{"formula": "monoclinic Cu₄Ni", "sg": "C2/m", "case": "+3% biaxial strain in the (001) plane", "xc": "WC", "density of states within about 0.2 eV of the Fermi level [states/eV per atom]": 0.447, "energy relative to the unstrained cell [meV/atom]": 9.634, "mean in-plane stress, positive in tension [GPa]": 3.437}
{"formula": "orthorhombic BiInNi₂", "sg": "Pmn2₁", "case": "+3.6% uniaxial strain along [010]", "xc": "GGA-PBE", "density of states within about 0.2 eV of the Fermi level [states/eV per atom]": 0.610, "energy relative to the unstrained cell [meV/atom]": 2.926, "uniaxial stress, positive in tension [GPa]": 1.419}
{"formula": "face-centered cubic Au", "xc": "GGA-PBE", "density of states within about 0.2 eV of the Fermi level [states/eV per atom]": 0.286, "mean Fermi velocity [10⁵ m/s]": 13.59, "shear modulus (Hill average) [GPa]": 23.66, "Young's modulus (Hill average) [GPa]": 67.23, "elastic constant C11 [GPa]": 155.8, "elastic constant C12 [GPa]": 133.9, "measured": "shear modulus 28 GPa (hard), Young's modulus 78 GPa (fcc), C11 196 GPa (single crystal), C12 166 GPa (single crystal)"}
{"formula": "rhombohedral Sn₂NiCu₃Ag₂", "sg": "R3m", "case": "at 3 GPa", "xc": "LDA", "density of states within about 0.2 eV of the Fermi level [states/eV per atom]": 0.339}
{"formula": "orthorhombic NiPtCoW", "sg": "Pmmm", "case": "on the lattice of FeCoPtNi", "xc": "optB88-vdW", "density of states within about 0.2 eV of the Fermi level [states/eV per atom]": 1.231, "largest spin moment on one atom [μB]": 0.000}
{"formula": "tetragonal Al₂Ni₃", "sg": "P4/mmm", "case": "+2.25% biaxial strain in the (001) plane, other dimensions held", "xc": "GGA-PBEsol", "density of states within about 0.2 eV of the Fermi level [states/eV per atom]": 0.714, "spin polarisation near the Fermi level [%]": -10.85, "energy relative to the unstrained cell [meV/atom]": 13.23, "mean in-plane stress, positive in tension [GPa]": 7.723}
{"formula": "tetragonal Ni₆FeMn", "sg": "P4/mmm", "xc": "optB86b-vdW", "density of states within about 0.2 eV of the Fermi level [states/eV per atom]": 0.796, "spin polarisation near the Fermi level [%]": -29.49, "largest spin moment on one atom [μB]": 3.214}
{"formula": "TiMoVN3", "sg": "Imm2", "xc": "WC", "density of states within about 0.2 eV of the Fermi level [states/eV per atom]": 0.628}